DFT results

At the GGA-PBEsol level, adsorbed atomic B on the (111) surface of cubic Cu [Fm-3m] (surface: vicinal (557) (no reconstruction), step: type A (close-packed, square microfacet), terrace width: 12.4 Å, coverage: 1 B per 7.6 Å of step, site: terrace-center hcp, coordination: 3 terrace Cu) (remark: not checked against measurements) shows an energy relative to the most stable terrace site of 0.01 eV.